Si3≡Si• dangling bond near the HfO₂/Si(001) interface, 0.6 Å into the Si from interface 1, the upper (001) face of Si against HfO2, total charge 0, reaction: Si-H + H2O → Si-OH + H2 by hybrid DFT (HSE06) (remark: one path at one site in one model; an end point may not be fully relaxed; not checked against measurements) → forward activation energy 1.91 eV, reverse reaction barrier 1.68 eV, EFS − EIS 0.23 eV
silicon dangling bond back-bonded to three carbon atoms near the interface of SiO₂ on the polar basal faces of 4H-SiC (model #3), 0.6 Å into the 4H-SiC from interface 1, the Si face, (0001), of 4H-SiC against SiO2, total charge 0, reaction: Si-H → bare Si + H on a nearby anion by HISS (remark: one path at one site in one model; the same calculation in HSE06 missed its lab check) → forward activation energy 3.54 eV, reverse reaction barrier 0.13 eV, EFS − EIS 3.41 eV
•Ga≡N3 defect near the interface of SiO₂ on polar-face GaN, 0.7 Å into the GaN from interface 1, the Ga face, (0001), of GaN against SiO2, total charge 0, reaction: Ga-Cl + H2O → Ga-OH + HCl by r²SCAN+rVV10 (remark: one path at one site in one model; not checked against measurements) → forward activation energy 2.03 eV, reverse reaction barrier 0.40 eV, EFS − EIS 1.62 eV
oxygen vacancy near the HfSiO₄/Si(001) interface, 0.4 Å into the amorphous HfSiO4 from interface 1, the upper (001) face of Si against HfSiO4, total charge +2, reaction: H in the O vacancy + H on a nearby anion → the vacancy + H2 by hybrid DFT (HSE06) (remark: one path at one site in one model; the reactants have a lower arrangement; not checked against measurements) → forward activation energy 0.99 eV, EFS − EIS 0.34 eV
undercoordinated Si atom (two bonds to O, one to Si, one dangling) near the boundary between SiO₂ and the (110) surface of Si₀.₇₅Ge₀.₂₅ strained to a Si substrate, 1.4 Å into the amorphous SiO2 from interface 1, total charge 0, reaction: Si-H + HCl → Si-Cl + H2 by r²SCAN+rVV10 (remark: one path at one site in one model; not checked against measurements) → forward activation energy 1.27 eV
O vacancy near the interface of SiO₂ on a Si₀.₅Ge₀.₅(001) layer strained to the Si lattice, 0.1 Å into the amorphous SiO2 from interface 1, total charge +1, reaction: among the atoms of Si-H-Si, a step that breaks Si-H and forms Si-Si and O-H by DFT (r2SCAN) (remark: one path at one site in one model; a more direct path may be much lower; more than one step, with one saddle converged; not checked against measurements) → forward activation energy 1.88 eV, reverse reaction barrier 1.02 eV
O vacancy near the interface between monoclinic HfO₂(001) and amorphous SiO₂, HfO₂ on top, 6.0 Å into the amorphous SiO2 from interface 1, total charge 0, reaction: Si-Si + HCl → Si-Cl + H-Si by DFT (r2SCAN) (remark: one path at one site in one model; the reactants have a lower arrangement; not checked against measurements) → forward activation energy 1.18 eV, EFS − EIS -0.73 eV